First-principles data

When Ta in place of one Si atom in the top plane of the Si-terminated tetragonal MoSi2(112) surface is calculated with rev-vdW-DF2, the height of Ta above the clean surface's top atoms is 0.07 Å, the displacement of Ta from the lattice site is 0.19 Å, the distance from Ta to the nearest Si is 2.59 Å, the distance from Ta to the nearest Mo is 2.60 Å, the Bader charge of Ta is 0.75 e and the largest displacement of a host atom is 0.17 Å.
We ran r2SCAN on r2SCAN+rVV10 geometries on intact adsorbed Al(NMe2)3 on bare Si(100) slab with p(2×2) dimer buckling (adsorbed at a surface density of 0.85 × 10¹⁴ per cm²) and found that its shift of the vacuum level by the adsorbate (relative to the adsorbate-free surface) is -1.33 eV.
We ran PBE0-D3(BJ)//ωB97X-D3(BJ) on dissociative electron ionisation of an isolated AlCl3(OH2) molecule into AlCl2(OH2)⁺, atomic chlorine and 2 outgoing electrons (remark: not checked against measurements) and found that its thermochemical threshold energy at 0 K is 11.51 eV.
We ran r2SCAN on HSE06 geometries on interstitial O in beta-Si3N4 [P63/m] (charge -1, spin 1/2, about Cs symmetry, nucleus: Si with 1 O at 1.76 Å and 4 N at 1.77 to 1.92 Å, 1.76 Å from the atom with the most spin) (remark: this charge is never the stable one; the isotropic part lacks core polarization) and found that its isotropic ²⁹Si hyperfine coupling a is 26.0 MHz and its axial ²⁹Si hyperfine coupling b (A∥ = a + 2b) is -0.42 MHz.